Simulation summary

According to r²SCAN, TlAgPuS3 (Cmcm) has a μ_0M_s of 0.31 T. According to r²SCAN, LaCo2Si (P6_3/mmc) has a μ_0M_s of 0.44 T and a spin polarisation at the Fermi level of -48 %.